{"formula": "TiMoSeTe3", "sg": "P3m1", "xc": "rev-vdW-DF2", "ΔH_f [eV atom⁻¹]": -0.48}
{"formula": "TaNbAsP", "sg": "Cm", "xc": "DFT (r2SCAN)", "remark": "doubtful: it includes the strain energy of another functional's geometry", "ΔH_f [eV atom⁻¹]": -0.88}